Simulation summary

* GeSn₃O₄, free-standing 2D crystal: vdW-DF-cx (remark: doubtful) EA 2.59 eV
* SnPbO₂, free-standing 2D crystal: PBE EA 2.18 eV
* Sn3GeSe4, sheet: PBE+SOC (remark: doubtful) EA 3.35 eV
* ZrS₂ (zirconium disulfide), free-standing 2D crystal, -1.5% uniaxial strain along a shortest lattice vector: LDA EA 5.59 eV
* GaInSe₂, free-standing 2D crystal, +0.75% biaxial strain in its plane: optB86b-vdW (remark: doubtful) EA 4.56 eV
* MoTe₄Br, free-standing 2D crystal: PBE EA 4.03 eV
* PtTe₂ (platinum ditelluride), free-standing 2D crystal, +0.75% uniaxial strain along a shortest lattice vector: PBE0@PBE EA 3.77 eV
* SnZrS₄, free-standing 2D crystal: BLYP EA 6.08 eV
* GaS (gallium(II) sulfide), free-standing 2D crystal: PBE EA 4.04 eV
* Bi₄Se₃Te₃, free-standing 2D crystal: HSE06 (remark: doubtful) EA 4.52 eV
* Sb2S3, sheet, +1% biaxial strain in its plane: HSE06 EA 5.10 eV
* Sc₂SeTe₂, free-standing 2D crystal: HSE06 EA 4.31 eV
* CdI₂ (cadmium iodide), free-standing 2D crystal: PBE EA 3.68 eV
* WTe₂ (tungsten ditelluride), free-standing 2D crystal, -1.6% uniaxial strain in its plane, at right angles to a shortest lattice vector: r2SCAN+rVV10 EA 3.61 eV
* AlSb (aluminum antimonide), free-standing 2D crystal: LDA EA 4.31 eV
* Bi2S3, sheet: PBE+D3(BJ) EA 5.27 eV
* BN (boron nitride), free-standing 2D crystal, -2.4% uniaxial strain along a shortest lattice vector: LDA EA 1.45 eV
* GeS (germanium monosulfide), free-standing 2D crystal: HSE06 EA 2.94 eV
* GeBiSbTe4, sheet, +4% uniaxial strain in its plane, at right angles to a shortest lattice vector: PBE EA 4.50 eV
* SnSe₂ (tin diselenide), free-standing 2D crystal: LDA EA 5.39 eV
* WSe₂ (tungsten diselenide), free-standing 2D crystal: HSE06 EA 3.27 eV
* BiSbTe₃, free-standing 2D crystal, +3.2% biaxial strain in its plane: LDA EA 5.02 eV
* In₆Se₅S, free-standing 2D crystal: PBE (remark: doubtful) EA 4.53 eV
* In2Sb2STe5, sheet, on the lattice of Bi2Sb2STe5: PBE (remark: doubtful) EA 4.93 eV
* SnGeS₂Se₂, free-standing 2D crystal, +1% uniaxial strain along a shortest lattice vector: WC EA 5.64 eV
* Bi₂Te₃ (bismuth telluride), free-standing 2D crystal, -1% biaxial strain in its plane: PBE EA 4.36 eV
* PbPS3, sheet, on the lattice of SnPS3: SCAN EA 4.00 eV
* MoWO₆, free-standing 2D crystal, +2% uniaxial strain in its plane, at right angles to a shortest lattice vector: PBEsol (remark: doubtful) EA 7.28 eV
* SnO₂ (tin dioxide), free-standing 2D crystal: PBE EA 6.53 eV
* GeSe (germanium selenide), free-standing 2D crystal: PBEsol EA 3.42 eV
* TeI (tellurium monoiodide), free-standing 2D crystal, +0.75% biaxial strain in its plane: r2SCAN EA 4.54 eV
* MoWSe₄, free-standing 2D crystal: PBE EA 3.75 eV